Calculated properties

a-InGaZnO4 obtained at a quenching rate of 270 K ps⁻¹, In atom (neighbours O at 2.12, 2.25, 2.26, 2.28 and 2.30 Å; H at 1.90 Å; nearest metal Ga at 2.99 Å; 1.9 Å from the defect) at interstitial H (charge -1; as H on metal; nearest metals In at 1.9 Å, In at 1.9 Å, Zn at 2.9 Å, Ga at 3.1 Å and Zn at 3.7 Å) by LAK ΔSCF on r²SCAN geometries (remark: not checked against measurements; a learned potential made the glass; usually not the lowest form at this charge; without the cell's charged background, about 0.2 eV higher per unit of positive charge) -> core-electron binding energy shift ΔCEBE of In 3d from the In mean in the defect-free film 0.21 eV